DFT results

formula	system	theory	remark	enthalpy at 298 K relative to the separated reactants [kJ/mol]
exit-channel complex of the gas-phase MoO₂Br₂ + AlH₃ → MoH(O)₂Br + AlH₂Br ligand exchange	singlet	r²SCAN-D4//ωB97X-D3(BJ)	not checked against measurements	-143.6
the reactant complex of the gas-phase reaction Ru(tmm)(CO)2 + Si(OH)(CH3)(OSiH3)2 → RuH(OSi(CH3)(OSiH3)2)(tmm)(CO)2	singlet; second reactant: a molecular model of a silanol beside a methyl; surface modeled: a low-k organosilicate; tmm: trimethylenemethane	PBE0-D3(BJ)//ωB97X-D3(BJ)	not checked against measurements	-133.2
reactant complex of the gas-phase oxidative addition Ir(C2H4)Cp + HI → IrH(C2H4)CpI	singlet	r²SCAN-D4//ωB97X-D3(BJ)	not checked against measurements	-76.8
the product complex of the gas-phase protolysis Pt(MeCp)(CH3)3 + CH3OH → Pt(CH3O)(CH3)3 + MeCpH	singlet; MeCpH: 1-methylcyclopentadiene	PBE0-D3(BJ)//ωB97X-D3(BJ)	not checked against measurements	68.7